First-principles data

According to PBEsol + defect scattering theory, Zr4Al3 (space group P6/mmm) (remark: not checked against measurements) has a dilute-limit residual resistivity increase per at.% of excess Zr, off-stoichiometry accommodated by Zr antisites on the Al sublattice of 48.7 μΩ cm and a residual resistivity per at.% of excess Al, dilute limit, Al antisites on the 2d Zr site of 21.3 μΩ cm.